GLLB-SC predicts that a sheet of In2ClBr (+1% biaxial strain in its plane) has an effective mass of electrons of 0.37 mₑ.

mBJ gives Sn2CdS3 (tin cadmium sulfide) (#164) (remark: doubtful) an effective mass of electrons of 0.24 mₑ.

GLLB-SC predicts that rutile SnO2 (P42/mnm) (at 8 GPa) has an effective mass of electrons of 0.26 mₑ. Experiment gives SnO2 (P42/mnm) at ambient pressure an electron mass of 0.3 m_e (density-of-states).

LDA gives Rb2PtC2 (rubidium platinum carbide) (#164) an effective mass of electrons of 0.27 mₑ.

PBE gives ordered Ge0.5Si0.5O2 (#13) (+2% (001) biaxial strain, out-of-plane dimension fixed) an effective mass of electrons of 0.28 mₑ.

vdW-DF-cx predicts that elpasolite Cs2NaYF6 (Fm-3m) has an effective mass of electrons of 0.45 mₑ.

PBEsol gives Ge5Si7 (#156) (remark: doubtful: the gap is so narrow that the bands may be inverted) an effective mass of electrons of 0.24 mₑ.

r²SCAN predicts that LuYAl2O6 (lutetium yttrium aluminum oxide) (#123) (fixed LaYAl2O6 cell) has an effective mass of electrons of 0.50 mₑ.

PBE gives ordered CsBaCl1.5Br1.5 (#115) an effective mass of electrons of 0.44 mₑ.

GFN1-xTB (tight binding) predicts that InB5N6 (#189) (at 6 GPa) has an effective mass of electrons of 0.32 mₑ.

PBE gives ordered CuAl0.5Ga0.5Se2 (#164) (remark: doubtful) an effective mass of electrons of 0.12 mₑ.

LDA gives wurtzite gallium(III) phosphide (#186) an effective mass of electrons of 0.17 mₑ. As measured, GaP (F-43m) has an electron mass of 0.25 m_e (n-type, cyclotron mass, B along [100], pulsed-field cyclotron resonance).